DFT results

| formula | case | functional | remark | D(0 K) [eV] |
|---|---|---|---|---|
| the gas-phase dissociation Si(CH2tBu)(OMe)3⁺ → Si(CH2tBu)(OMe)2⁺ + OCH3 | - | ωB97M-V//ωB97X-D3(BJ) | not checked against measurements | 1.92 |
| the gas-phase dissociation i-C3F7OCH3⁺ → CH3OC(CF3)2⁺ + F | parent molecule: heptafluoroisopropyl methyl ether | ωB97M-V//ωB97X-D3(BJ) | not checked against measurements | 1.97 |